When tellurium-site bromine (Br_{Te}) in Sc5SbTe4 (I4/m) (1 in 12) is calculated with PET-OMat-S (machine-learned potential), the ΔE_sub is 0.43 eV.

We ran r²SCAN+SOC on neutral interstitial boron (B_{i}) in TaNiP (Pnma) (24-atom cell) and found that its electronic DOS in a window of about ±0.4 eV centered on the Fermi energy is 0.341 states/eV per atom.

We ran HSE06 on a neutral aluminum antisite on the yttrium site (Al_{Y}) (next to 5 Ag, 3 Al and 6 Y) in Y3Ag2Al (P-3m1) (36-atom cell) and found that its electronic DOS in a window of about ±0.4 eV centered on the Fermi energy is 0.542 states/eV per atom.

When rutile VO2 (P42/mnm) is calculated with r2SCAN, the electronic DOS in a window of about ±0.2 eV centered on the Fermi energy is 0.458 states/eV per atom, the spin polarization ratio near the Fermi energy is 100 % and the largest local spin magnetic moment μ_spin is 1.118 Bohr magnetons.

We ran PBEsol on HfAuAg (100) (P4/nmm) (8.6 Å film) and found that its work function Φ is 3.83 eV.

We ran HSE06 on lead-site indium (In_{Pb}) (site 2 of 2) in ordered Cs1.5Rb0.5CdPb (Pm) (1 in 8) and found that its ΔE_sub is 0.70 eV.

When beta-lithium aluminum hydride (001) (10.4 Å film) is calculated with HSE06, the electron affinity χ is 1.91 eV.

We ran HSE06 on Na4TlI5 (Immm) and found that its theoretical Eg is 3.83 eV.